Calculated properties

InSb(110)/RbO(011) junction by r2SCAN+rVV10 with HSE06 band edges → valence band offset Ev(InSb) − Ev(RbO) 0.152 eV, conduction band offset Ec(InSb) − Ec(RbO) -3.26 eV